First-principles data

crystal & space group & case & theory & result \\
\hline
Zr4AuIn3 & P4/mmm & neutral Au-on-In antisite (site 1 of 2), 32-atom cell & MS0 & density of states within about 0.4 eV of the Fermi level 0.680 states/eV per atom \\
orthorhombic Al2AgSrSi & Imm2 & - & PBEsol & density of states within about 0.2 eV of the Fermi level 0.218 states/eV per atom \\
monoclinic AuPt2CaO6 & C2/m & N_{O} (3-fold site), site fraction 1/18 & PBEsol & density of states within about 0.4 eV of the Fermi level 0.239 states/eV per atom \\
monoclinic Hg2Ba4As3P & Cm & - & M06-SX & computed band gap 0.7 eV \\
monoclinic Sb6S4Te5 & Cm & - & PET-MAD-S 1.6+D3(BJ) (machine-learned potential) & energy of formation -0.2 eV per atom \\
orthorhombic Zn4La (110) & Cmcm & 10.6 Å thick & HISS & computed band gap 0.0 eV \\
SnIn5Au3 & - & slab cut parallel to the (010) plane, film thickness ~14 Å, {110}-oriented with respect to the parent cubic axes, Ag in place of the outermost In & PBEsol & density of states within about 0.2 eV of the Fermi level 0.350 states/eV per atom \\
tetragonal Pd2RuSc3 & P4/mmm & - & r2SCAN & lattice constant a 3.251 Å; lattice constant c 9.865 Å \\